compound	symmetry	functional	total magnetic moment per atom [μ_B/atom]
cubic lanthana	Ia3̄, cubic	r²SCAN	0.00